compound	space group	case	functional	result
(11-20)-oriented RbNbCl6 surface	R-3m, #166	19.2 Å film	PET-OMAD-S (machine-learned potential)	surface energy γ 0.0 J/m2
GeHfO3	R3m, #160	-	HSE06	computed energy gap 4.8 eV
Nb3W2Mo2	Fmmm, #69	-	r2SCAN	average volume per atom 17 Å³ per atom
(001)-oriented V4Al5 surface	I4/mmm, #139	5.3 Å film	r2SCAN	surface energy γ 1.9 J/m2